Formula, System, Method, Remark, "Solute segregation energy at the fracture surface, lowest-energy site of both surfaces, relative to a substitutional site in bulk Cu (negative means attraction to the surface) [eV]"
Sc at the Σ17(410)[001] STGB in fcc Cu, one solute per 0.79 nm² of boundary area, r2SCAN meta-GGA, not checked against measurements, -0.78